Relaxed structures from a DFT study of Cu(P(CH3)3)(acac) adsorbed on Al-terminated θ-CuAl2(001) precovered with 16.4 H per nm²

They can include metastable forms and reference structures, such as a clean host or a free molecule. Learned potentials proposed many of the starting structures, and made any amorphous part.

A slab (Al80Cu30H30), relaxed in rev-vdW-DF2 with the first 60 atoms held:
140
Lattice="13.5152 0 0 0 13.5152 0 0 0 27.5" pbc="T T F"
Al 2.275 0.068 6
Al 5.474 0.428 6
Al 13.447 2.275 6
Al 3.131 2.635 6
Al 7.681 2.771 6
Al 10.88 3.131 6
Al 5.338 4.978 6
Al 8.537 5.338 6
Al 13.087 5.474 6
Al 2.771 5.834 6
Al 10.744 7.681 6
Al 0.428 8.041 6
Al 4.978 8.177 6
Al 8.177 8.537 6
Al 2.635 10.384 6
Al 5.834 10.744 6
Al 10.384 10.88 6
Al 0.068 11.24 6
Al 8.041 13.087 6
Al 11.24 13.447 6
Cu 0 0 7.218
Cu 9.461 1.352 7.218
Cu 5.406 2.703 7.218
Cu 1.352 4.055 7.218
Cu 10.812 5.406 7.218
Cu 6.758 6.758 7.218
Cu 2.703 8.109 7.218
Cu 12.164 9.461 7.218
Cu 8.109 10.812 7.218
Cu 4.055 12.164 7.218
Al 3.987 0.924 8.435
Al 7.186 1.284 8.435
Al 11.736 1.419 8.435
Al 1.419 1.779 8.435
Al 9.393 3.627 8.435
Al 12.591 3.987 8.435
Al 3.627 4.122 8.435
Al 6.826 4.482 8.435
Al 1.284 6.33 8.435
Al 4.482 6.69 8.435
Al 9.033 6.826 8.435
Al 12.232 7.186 8.435
Al 6.69 9.033 8.435
Al 9.889 9.393 8.435
Al 0.924 9.529 8.435
Al 4.122 9.889 8.435
Al 12.096 11.736 8.435
Al 1.779 12.096 8.435
Al 6.33 12.232 8.435
Al 9.529 12.591 8.435
Cu 0 0 9.653
Cu 9.461 1.352 9.653
Cu 5.406 2.703 9.653
Cu 1.352 4.055 9.653
Cu 10.812 5.406 9.653
Cu 6.758 6.758 9.653
Cu 2.703 8.109 9.653
Cu 12.164 9.461 9.653
Cu 8.109 10.812 9.653
Cu 4.055 12.164 9.653
Al 10.967 3.096 10.734
Al 8.203 8.53 10.721
Al 2.314 0.077 10.794
Al 5.506 0.438 10.751
Al 13.458 2.281 10.785
Al 3.123 2.593 10.814
Al 8.514 5.317 10.803
Al 13.081 5.411 10.779
Al 10.683 7.697 10.752
Al 0.443 7.965 10.75
Al 4.966 8.263 10.811
Al 2.553 10.38 10.779
Al 5.872 10.792 10.831
Al 10.376 10.968 10.779
Al 7.655 2.767 10.876
Al 5.31 5.023 10.86
Al 2.717 5.891 10.925
Al 8.024 13.11 10.872
Al 11.249 13.469 10.865
Al 13.441 11.3 10.952
Cu 9.416 1.35 12.109
Cu 1.299 4.061 12.086
Cu 10.867 5.375 12.102
Cu 6.774 6.75 12.103
Cu 2.688 8.157 12.125
Cu 12.119 9.447 12.101
Cu 8.086 10.92 12.136
Cu 4.115 12.146 12.088
Cu 0.029 0.087 12.198
Cu 5.429 2.809 12.173
H 0.694 1.614 12.514
Al 12.414 7.103 12.755
Al 9.349 3.703 12.862
Al 6.696 9.049 12.884
Al 3.54 4.224 12.994
Al 9.081 6.908 13.036
Al 0.816 9.518 13.048
Al 1.872 12.045 13.035
H 5.303 1.479 13.082
Al 11.547 1.472 13.138
Al 4.575 6.827 13.137
Al 9.717 9.38 13.075
H 3.608 11.055 13.229
H 4.773 13.108 13.173
Al 7.381 1.615 13.446
Al 6.65 4.66 13.434
Al 9.273 12.697 13.392
H 11.403 9.78 13.509
Al 6.241 12.032 13.514
H 10.838 11.95 13.545
H 2.86 1.42 13.626
H 0.829 4.072 13.594
Al 12.551 4.345 13.614
H 6.928 0.036 13.723
H 13.487 6.539 13.936
H 12.317 2.671 13.963
H 8.272 4.196 14.046
H 3.974 5.502 14.005
Al 3.893 9.296 13.976
H 5.595 9.606 14.03
H 1.319 10.809 14.04
Al 1.359 0.887 14.143
Al 1.563 7.204 14.086
Al 12.285 12.583 14.056
Al 4.248 1.988 14.412
H 11.496 0.531 14.62
H 3.488 3.471 14.632
H 4.599 7.69 14.586
H 0.714 8.656 14.578
H 2.097 12.907 14.566
H 7.22 2.208 14.927
H 6.082 4.782 14.937
H 8.898 12.863 14.944
H 5.969 11.595 15.024
H 12.446 4.776 15.154
H 12.878 11.834 15.33
H 0.742 1.597 15.416
H 2.143 6.46 15.363
H 3.192 9.664 15.362
H 4.614 1.234 15.748
